Calculated properties

Q: What does HSE give for a Pt dopant on an Al site (site 2 of 2) in D022 TaAl₃ in I4/mmm, no. 139 (substituted fraction x = 1/27) (remark: doubtful)?
A: The substitution energy E_sub is -1.0 eV.

Task: estimate the HSE result for a Cd dopant on an Au site in trigonal Ba₂Au in P3̄m1, no. 164 (substituted fraction x = 1/9).
Answer: substitution energy E_sub 1.4 eV

Task: estimate the GGA-PBEsol result for a Ga dopant on a B site in triclinic Pd₁₃B₂ in P1̄, no. 2 (substituted fraction x = 1/4).
Answer: substitution energy E_sub 1.2 eV

Task: estimate the r²SCAN result for a Zn dopant on a Pd site in tetragonal PdNiGa in P4/nmm, no. 129 (substituted fraction x = 1/8) (remark: doubtful).
Answer: substitution energy E_sub 0.7 eV

Task: estimate the PET-OMAD-S (machine-learned potential) result for a Cd dopant on a Li site in trigonal Li₂CuAs in P3̄m1, no. 164 (substituted fraction x = 1/36).
Answer: substitution energy E_sub 1.4 eV

Q: What does WC give for a Br dopant on a F site (site 1 of 3) in monoclinic SrMnF₅ in C2/c, no. 15 (substituted fraction x = 1/20) (remark: not the ground state; doubtful: it includes the strain energy of another functional's geometry)?
A: The substitution energy E_sub is 2.8 eV.

Task: estimate the r²SCAN result for a Cd dopant on a Sb site in orthorhombic Sb₂Te₃ in Fdd2, no. 43 (substituted fraction x = 1/12) (remark: doubtful: the cells may differ in a second way, such as a distortion that only some of them made, so their differences needn't come from the stated change).
Answer: substitution energy E_sub -0.5 eV

Task: estimate the r²SCAN result for a Hf dopant on an Y site in trigonal YSc₂ in P3̄m1, no. 164 (substituted fraction x = 1/9).
Answer: substitution energy E_sub 0.2 eV

Task: estimate the r2SCAN+rVV10 result for a Ni dopant on an Au site in L12 AuCu₃ (substituted fraction x = 1/8) (remark: doubtful).
Answer: substitution energy E_sub 0.3 eV

Task: estimate the SevenNet-0+D3(BJ) (machine-learned potential) result for a Br dopant on an O site (3-fold site) in rhombohedral HfNb₃O₆ in R3̄, no. 148 (substituted fraction x = 1/24).
Answer: substitution energy E_sub 3.2 eV

Task: estimate the r2SCAN+SOC result for P substituting for Si in Ge5Si in R32 (1 in 8) (remark: doubtful: it includes the strain energy of another functional's geometry).
Answer: substitution energy E_sub 0.6 eV

Task: estimate the GGA-PBEsol result for Nb substituting for Ta in Ti6TaSiC4 in P-6m2 (1 in 4).
Answer: substitution energy E_sub 0.0 eV

Q: What does GGA-PBEsol give for a Pt dopant on an Au site in orthorhombic Rb₂AuBi in Cmcm, no. 63 (substituted fraction x = 1/8)?
A: The substitution energy E_sub is 0.9 eV.

Q: What does r2SCAN+SOC give for a Hf dopant on a Nb site (site 2 of 4) in trigonal Nb₄MoCN₄ in P3m1, no. 156 (substituted fraction x = 1/16) (remark: doubtful: it includes the strain energy of another functional's geometry)?
A: The substitution energy E_sub is -0.2 eV.

Q: What does r²SCAN give for Mg substituting for Cu in T′-La2CuO4 in I4/mmm (1 in 5)?
A: The substitution energy E_sub is -3.4 eV.

Q: What does GGA-PBEsol give for a Mo dopant on a Hf site in tetragonal Hf₂TaPt₉ in P4/mmm, no. 123 (substituted fraction x = 1/4)?
A: The substitution energy E_sub is 3.7 eV.

Q: What does GGA-PBEsol give for a Nb dopant on a Zr site in hexagonal Zr₃O in P6₃22, no. 182 (substituted fraction x = 1/18)?
A: The substitution energy E_sub is 0.7 eV.

Q: What does HSE give for a Ge dopant on an As site in tetragonal Pd₅CuAs in P4/mmm, no. 123 (substituted fraction x = 1/4)?
A: The substitution energy E_sub is 0.0 eV.

Task: estimate the r2SCAN-L result for an In dopant on a Zn site (8-fold site) in hexagonal CaCu₂Zn₉ in P6/mmm, no. 191 (substituted fraction x = 1/27) (remark: doubtful: it includes the strain energy of another functional's geometry).
Answer: substitution energy E_sub -0.1 eV

Q: What does LDA give for a B dopant on a P site (8-fold site) in tetragonal NiZrP₂ in P4/nmm, no. 129 (substituted fraction x = 1/16) (remark: doubtful: it includes the strain energy of another functional's geometry)?
A: The substitution energy E_sub is 1.6 eV.

Q: What does OFR2 give for C substituting for N (next to 2 Si and 2 Sn) in Sn3GeSi2N8 in R3m (1 in 16) (remark: doubtful: it includes the strain energy of another functional's geometry)?
A: The substitution energy E_sub is 3.0 eV.

Q: What does SOGGA11 give for an Ag dopant on an Au site (site 4 of 4) in tetragonal Au₉CuIn₂ in P4/mmm, no. 123 (substituted fraction x = 1/18) (remark: doubtful: it includes the strain energy of another functional's geometry)?
A: The substitution energy E_sub is 0.0 eV.

Task: estimate the r²SCAN result for Pb substituting for Al in Ca2Pd4AlGe3 in P-4m2 (1 in 4).
Answer: substitution energy E_sub 1.2 eV

Task: estimate the GGA-PBEsol result for a Ga dopant on a Nb site in cubic Nb₃Te in Pm3̄n, no. 223 (substituted fraction x = 1/24) (remark: doubtful).
Answer: substitution energy E_sub 1.4 eV

Q: What does r2SCAN+D3(BJ)-ATM+SOC give for Ta substituting for Sc in ScAg2Sb in P4/mmm (1 in 8) (remark: doubtful)?
A: The substitution energy E_sub is 2.7 eV.

Q: What does MACE-MPA-0 (machine-learned potential) give for a Ge dopant on a Si site in monoclinic Cu₂ZnSiSe₂Te₂ in C2, no. 5 (substituted fraction x = 1/4)?
A: The substitution energy E_sub is 0.1 eV.

Task: estimate the r2SCAN+rVV10 result for Mn substituting for Pb in pyrite-type PbO2 in Pa-3 (1 in 8).
Answer: substitution energy E_sub -2.1 eV

Task: estimate the rVV10 result for a Sc dopant on a Ta site (next to 3 S and 3 Se) in trigonal Hf₂Ta₂SSe₇ in P3m1, no. 156 (substituted fraction x = 1/6).
Answer: substitution energy E_sub -2.5 eV

Q: What does MACE-MPA-0 (machine-learned potential) give for Mo substituting for Hf in Hf2Zr3CrN6 in P-3m1 (1 in 6)?
A: The substitution energy E_sub is 3.0 eV.

Q: What does r2SCAN-L give for Pb substituting for Si in LaRh6Si3Sb in P-6m2 (1 in 9) (remark: doubtful: it includes the strain energy of another functional's geometry)?
A: The substitution energy E_sub is 1.8 eV.

Task: estimate the LDA result for a Bi dopant on a Se site (site 1 of 3) in tetragonal ordered Mg₀.₄Cd₀.₆Se in I4̄m2, no. 119 (substituted fraction x = 1/25) (remark: doubtful: it includes the strain energy of another functional's geometry).
Answer: substitution energy E_sub 2.7 eV

Q: What does r2SCAN-L give for a Li dopant on an Ag site in orthorhombic YRhAuAg in Pmmm, no. 47 (substituted fraction x = 1/8) (remark: doubtful: it includes the strain energy of another functional's geometry)?
A: The substitution energy E_sub is -0.3 eV.